{"compound": "rhombohedral K₄Pa₃NpSe₈", "space_group": "R-3m", "method": "r2SCAN+rVV10", "mean Bader basin volume (K) [Å³]": 21.0, "mean Bader basin volume (Pa) [Å³]": 23.1, "mean Bader basin volume (Np) [Å³]": 22.1, "mean Bader basin volume (Se) [Å³]": 36.6}
{"compound": "monoclinic Ba₂Au₂Ga", "space_group": "C2/m", "method": "r2SCAN meta-GGA", "states at the Fermi level [per eV per atom]": 0.61}